formula  space group  system  theory  remark  isotropic ⁶⁹Ga hyperfine coupling a [MHz]  axial ⁶⁹Ga hyperfine coupling b (A∥ = a + 2b) [MHz]
wurtzite gallium(III) nitride  P6$_3$mc, hexagonal  Mn–Al complex (Mn$_\text{Ga}$–Al$_\text{Ga}$), charge -1, spin 5/2, about C1 symmetry, nucleus: Ga with 4 N at 1.91 to 1.96 Å, 3.18 Å from the atom with the most spin  PBEsol on HSE06 geometries  the isotropic part lacks core polarization  11.2  0.65
β-gallium(III) oxide  -  vacancy–Be complex (V$_\text{Ga}$–Be$_\text{Ga}$), charge -1, spin 1/2, on the Ga site with 4 O at a mean 1.84 Å and the Ga site with 6 O at a mean 2.00 Å, about C1 symmetry, nucleus: Ga with 4 O at 1.80 to 1.97 Å, 2.78 Å from the atom with the most spin  PBEsol on HSE06 geometries  this charge is never the stable one; the ground state is unsure; the isotropic part lacks core polarization  -46.0  1.98